Calculated properties

We ran PBEsol on HSE06 geometries on fluorine on the oxygen site complexed with fluorine on the oxygen site in o-hafnium oxide (Pca21) (charge -1, spin 1/2, on the O site with 3 Hf at a mean 2.10 Å and the O site with 4 Hf at a mean 2.18 Å, about C1 symmetry, nucleus: Hf with 6 O at 2.07 to 2.42 Å, with the most spin) (remark: this charge is never the stable one; the electron may be partly the host's own) and found that its site spin magnetisation (Voronoi-cell integration) is 0.182 electrons.
We ran DD-r2SCAN on sulfur on the oxygen site complexed with fluorine on the oxygen site in low quartz (silica) (spin magnetic moments of 1 and 0 μB in charge states 0 and -1, respectively, metastable in charge state 0) (remark: it has rearranged away from the named sites; one charge is never the lowest (negative U); such values missed their lab check) and found that its reorganization energy in charge state 0, from the optimized geometry of charge state -1 is 2.06 eV and its reorganization energy in charge state -1, from the optimized geometry of charge state 0 is 3.56 eV.